amorphous InGaZnO4, O atom (bonded to 2 In and 1 Ga; 3.06 Å from the defect) at an O vacancy (charge 0; the missing O was bonded to 1 In and 2 Ga; nearest metals Ga at 1.6 Å, Ga at 1.8 Å, In at 2.3 Å, Zn at 2.9 Å and Zn at 3.0 Å) / HSE06 on r2SCAN geometries (remark: such values missed their lab check; a learned potential made the glass) / ¹⁷O quadrupole coupling C_Q (eQV_zz/h): 4.62 MHz